DFT results

Calculations on an O atom (bonded to 2 In, 1 Ga and 1 Zn; 3.07 Å from the defect) at interstitial H (charge -1; as a hydroxyl; nearest metals Zn at 2.4 Å, In at 2.5 Å, In at 2.5 Å, In at 2.6 Å and Ga at 2.9 Å) in InGaZnO4 (amorphous, low density, 5.53 g/cm³) with r²SCAN (remark: not checked against measurements; a learned potential made the glass; it may ionize in a larger cell; metals trap two of the electrons, and in HSE06 such forms are almost never as stable as charge +1; without the cell's charged background, about 0.2 eV higher per unit of positive charge; with the core hole its sign may differ) yield an initial-state O 1s binding-energy shift (relative to its element's mean in the defect-free film) of 0.27 eV and an initial-state O 1s binding-energy shift (relative to the same atom without the defect) of 0.04 eV.